Calculated properties

Q: What does PW91 give for HfZrTi2S8 (hafnium zirconium titanium sulfide) (space group P1, No. 1) (remark: doubtful: it includes the strain energy of another functional's geometry)?
A: The alloy formation enthalpy from the Pc parent compounds HfTiS4 and ZrTiS4 is -0.003 meV/atom.